{"compound": "Ni₅Pd₄Fe₂Mn", "space_group": "No. 123", "method": "PBEsol", "unit-cell edge length a [Å]": 3.685, "cell length c [Å]": 10.83}
{"compound": "ZnRuHf₂", "space_group": "No. 123", "method": "r²SCAN", "density of states within about 0.2 eV of the Fermi energy [states/eV per atom]": 0.319}
{"compound": "GeCr2VSe6", "space_group": "R3", "method": "r²SCAN", "unit-cell edge length a [Å]": 6.462, "cell length c [Å]": 17.24}
{"compound": "TaTi₅C₅", "space_group": "No. 2", "system": "neutral vacancy on the C sublattice (V_{C}) (site 2 of 3), 33-atom host supercell, chemical potentials taken from the elemental phases", "method": "SevenNet-0 (machine-learned potential)", "energy of formation [eV]": 1.85}
{"compound": "HfIn2", "space_group": "I41/amd", "system": "(001) surface, 20.1 Å film", "method": "WC", "remark": "doubtful: it includes the strain energy of another functional's geometry", "surface energy [J/m²]": 1.33}
{"compound": "GeSnSTe", "space_group": "No. 8", "method": "PET-OMAD-S (machine-learned potential)", "cell volume per atom [A^3/atom]": 24.9}
{"compound": "Ti₂ZrHfMg₄O₁₂", "space_group": "No. 146", "method": "r²SCAN", "ΔE_f [eV per atom]": -3.37}
{"compound": "Bi₂Rb₃Cs₃", "system": "(112̄0) surface slab, thickness ≈ 10 Å", "method": "r²SCAN", "EA [eV]": 2.32}
{"compound": "Zr₅Te₄", "space_group": "No. 87", "system": "substitutional Cl on the Te site (Cl_{Te}), site fraction 1/12", "method": "HISS", "density of states within about 0.4 eV of the Fermi energy [states/eV per atom]": 0.477}
{"compound": "Y2PdGe", "space_group": "P21/m", "system": "(010) surface, 12.8 Å film", "method": "r²SCAN", "electron work function [eV]": 3.34}
{"compound": "LiNa₃Cs₂As₂", "space_group": "No. 6", "system": "substitutional Mg on the Na site (Mg_{Na}) (next to 3 As, 1 Li and 2 Na), site fraction 1/12", "method": "PBEsol", "calculated ε(lowest unoccupied) − ε(highest occupied) [eV]": 0.000}
{"compound": "In₂Cu₂Sb", "space_group": "No. 12", "system": "(100)-oriented surface, 12.9 Å thick film", "method": "optB86b-vdW", "remark": "doubtful: it includes the strain energy of another functional's geometry", "surface energy [J/m²]": 0.61}
{"compound": "Nb₅Ta₄Hf", "space_group": "No. 123", "system": "(101)-oriented surface, 12.9 Å thick film", "method": "PBEsol", "density of states within about 0.2 eV of the Fermi energy [states/eV per atom]": 1.204}
{"compound": "Hg2Zn3STe4", "space_group": "Cm", "method": "PBEsol", "cell volume per atom [A^3/atom]": 28.6}
{"compound": "Sc₂AsTe", "space_group": "No. 194", "method": "PBEsol", "cell volume per atom [A^3/atom]": 22.0}
{"compound": "Pt₆Y₂P", "space_group": "No. 166", "method": "N12", "density of states within about 0.2 eV of the Fermi energy [states/eV per atom]": 0.341}
{"compound": "PdBaP", "space_group": "No. 109", "system": "(100)-oriented surface, 10.9 Å thick film", "method": "WC", "density of states within about 0.2 eV of the Fermi energy [states/eV per atom]": 0.639}
{"compound": "TiNbVIr", "space_group": "F-43m", "system": "(110) surface, 6.5 Å film", "method": "r²SCAN+SOC", "surface energy [J/m²]": 2.62}
{"compound": "In₈PAs₆Sb", "space_group": "No. 42", "system": "neutral vacancy on the In sublattice (V_{In}) (next to 4 As), 32-atom supercell", "method": "r²SCAN", "mean outward displacement of first-shell atoms from the defect site [Å]": -0.283, "maximum displacement of a host atom from its unrelaxed position [Å]": 0.287}
{"compound": "stannite SnCdCu₂Se₄", "space_group": "No. 121", "system": "substitutional P on the Cu site (P_{Cu}), 25% P-doped", "method": "PBEsol+D3", "calculated ε(lowest unoccupied) − ε(highest occupied) [eV]": 0.139}
{"compound": "Ga₂In₂STe₃", "space_group": "No. 160", "method": "r²SCAN", "frequency of the lowest Γ-point optical mode (negative values denote imaginary frequencies) [cm-1]": 28.82}
{"compound": "SnCu₄Ag", "space_group": "No. 216", "system": "neutral Ag-on-Cu antisite defect (Ag_{Cu}), 24-atom supercell", "method": "PBEsol", "density of states within about 0.4 eV of the Fermi energy [states/eV per atom]": 0.362}
{"compound": "ZrAuInTe₃", "space_group": "No. 63", "system": "(010)-oriented surface, 7.5 Å thick film", "method": "r²SCAN", "density of states within about 0.2 eV of the Fermi energy [states/eV per atom]": 0.101}
{"compound": "In₆N₂P₃Sb", "space_group": "No. 6", "system": "substitutional S on the P site (S_{P}) (site 2 of 3), site fraction 1/6", "method": "HSE06", "density of states within about 0.4 eV of the Fermi energy [states/eV per atom]": 0.112}